DFT results

Formula	Space group	Case	Theory	Remark	Result
intermetallic TaPt	P4/nmm	-	r²SCAN	-	density of states within about 0.2 eV of the Fermi level 0.430 states/eV per atom; mean Fermi velocity 5.604 10⁵ m/s; Drude plasma energy (mean over directions) 5.222 eV; Drude plasma energy (in the basal plane) 5.716 eV; Drude plasma energy (along c) 4.057 eV; resistivity times mean free path, ρλ (mean over directions) 12.38 10⁻¹⁶ Ω m²
HfFe3Al2	Cmmm	-	optB86b-vdW+SOC	-	net magnetic moment 0.18 μB/atom
chalcopyrite MgSiAs₂	I-42d	P = 2 GPa	PBEsol+D3(BJ)-ATM	-	volume 22.0 Å³/atom
lanthanum indium carbide (La₃InC)	Pm-3m	-	r²SCAN	-	density of states within about 0.4 eV of the Fermi level 0.634 states/eV per atom; highest zone-centre vibration of the computed cell 386.1 cm⁻¹
strontium tantalum oxide (Sr₃Ta₂O₈)	R-3m	-	r²SCAN+D3(BJ)-ATM	doubtful: it includes the strain energy of another functional's geometry	formation energy -3.25 eV/atom
intermetallic W₃Mo	P4/nmm	-	GGA-PBEsol	-	resistivity from phonons at 300 K (in the basal plane) 5.553 μΩ cm; resistivity from phonons at 300 K (along c) 6.185 μΩ cm; electron-phonon coupling constant λ 0.300; electrons' mean free path at 300 K 15.71 nm
palladium silver fluoride (PdAg₂F₆)	P-31m	-	evGW0@r²SCAN	-	calculated band gap 2.66 eV
intermetallic TiIr₂In	P4/mmm	-	GGA-PBEsol	-	lowest optical phonon at the zone centre (negative if imaginary) 66.70 cm⁻¹
cadmium mercury zinc sulfide (Cd₃Hg₂Zn₃S₈)	P3m1	(0001) biaxial strain, ε∥ = -3%, ε⊥ = 0	r²SCAN	without LO-TO splitting	highest zone-center phonon frequency 364 cm-1
intermetallic Nb₅Ru	P4/mmm	-	HSE	without LO-TO splitting	highest zone-center phonon frequency 252 cm-1
magnesium zinc oxide (MgZn₂O₃)	I-4m2	P = 4 GPa	AM05	-	volume 11.6 Å³/atom
titanium vanadium molybdenum nitride (Ti₂VMoN₂)	Imm2	-	PET-OMAD-S (machine-learned potential)	-	bulk modulus 198 GPa